Mn$_2$Co$_3$Ga (Cmmm, No. 65); r2SCAN meta-GGA; rigidity modulus: 100 GPa; modulus of elasticity: 249 GPa
SrCa$_2$LaLuFe$_2$Nb$_2$As$_2$N$_6$S (I4mm, No. 107); r2SCAN meta-GGA; rigidity modulus: 53 GPa; modulus of elasticity: 134 GPa
BaMn$_4$F$_{11}$ (P2$_1$, No. 4); r2SCAN meta-GGA; rigidity modulus: 18 GPa; modulus of elasticity: 49 GPa
MnFe$_5$Ge$_2$ (I4/mmm, No. 139); r2SCAN meta-GGA; rigidity modulus: 70.3 GPa; modulus of elasticity: 182 GPa